Calculated properties

With r²SCAN, we obtain for rhenium dinitride (ReN₂) (P2₁/c, #14) a modulus of elasticity in shear of 271 GPa and a tensile modulus of 665 GPa.

Calculations on FeInTe₂ (iron indium telluride) (Fdd2, #43) with r2SCAN+rVV10 yield a formation energy of -0.10 eV/atom.

Calculations on Cu₅TeS₄ (P3̄m1, #164) with r2SCAN+rVV10 yield a density of 5.33 g/cm³, a formation energy ΔE_cp relative to the most competing phases of 17 meV/atom, an E_coh per atom of 3.78 eV/atom and a DOS(E_F) of 0.40 per eV per atom.

With r²SCAN, we obtain for Nd₄Sb₂O (I4/mmm, #139) a formation energy of -1.66 eV/atom.